Computed values

* Ba2Cu3Ag (No. 187): DFT-r2SCAN ΔHf 0.01 eV per atom